First-principles data

## gas-phase reaction Mo(CO)5 + Si(OH)(NH2)3 → MoH(OSi(NH2)3)(CO)5, second reactant: a molecular model of a silanol on nitride; surface modeled: silicon nitride
ωB97X-D3(BJ) results
remark: the path may end in a higher isomer of the product
H–O distance in the product (broken bond): 3.65 angstrom
MBO of the broken H–O bond in the product: 0.00
Mayer bond order of the new Mo-H bond in the product: 0.69